DFT results

- MoW$_2$S$_3$Te$_3$, two-dimensional (2D) nanosheet: r2SCAN meta-GGA (remark: doubtful: it includes the strain energy of another functional's geometry) E$_{form}$ -0.44 eV/atom
- trigonal Co$_2$NiSi$_6$ (No. 164), neutral V$_{Si}$ center (next to 1 Co and 3 Ni), 36-atom supercell, referenced to the pure elements: PET-OMat-S (machine-learned potential) ΔE$_f$ 1.77 eV
- Au$_3$Cu, film with its surfaces parallel to the (111) planes, film thickness ~9 Å: DFT (PBEsol) a-axis length 5.619 Å, mean distance to the closest neighbouring atom 2.747 Å, thickness between the outermost atoms 6.925 Å
- PbSnO3 (R3c), neutral Pb-on-Sn antisite, 30-atom cell: DFT (PBEsol) average outward displacement of the defect's nearest neighbors 0.076 Å, greatest distance moved by any host atom 0.111 Å
- monoclinic SnSi$_4$C$_5$ (No. 8), neutral V$_{Si}$ center (site 4 of 4), supercell of 30 atoms: DFT (PBEsol) total spin moment per cell 2.002 Bohr magnetons, maximum site-projected spin moment 0.345 Bohr magnetons
- cubic Al$_4$SbAs$_3$ (No. 215), Se$_{Sb}$ center, 1 out of 4: r²SCAN+D3(BJ) (remark: doubtful: it includes the strain energy of another functional's geometry) substitution energy -0.45 eV
- MgIn3 (I4/mmm): r2SCAN meta-GGA atomic volume 24.3 Å³ per atom
- epsilon-indium sulfide: r²SCAN+rVV10 calculated band gap 1.08 eV; vs experiment: In2S3 (I41/amd): band gap = 2.1 eV
- Mo$_4$SeS$_3$Te$_4$, neutral V$_{Mo}$ center (next to 3 S and 3 Te) in a sheet, supercell of 36 atoms: r2SCAN meta-GGA maximum site-projected spin moment 0.000 Bohr magnetons
- rhombohedral BiSbI$_6$ (No. 146), two-dimensional (2D) nanosheet, 1L nanosheet: PBE+D3 IP 6.20 eV
- TaNbC2 (P-3m1): DFT (PBEsol) a-axis length 3.110 Å, unit-cell parameter c 5.523 Å, mass density 10.69 g/cm3, mean distance to the closest neighbouring atom 2.258 Å, separation of the closest pair of atoms 2.250 Å
- Cu3AgO2 (R-3m): DFT (PBE) (remark: doubtful) static relative permittivity 10.6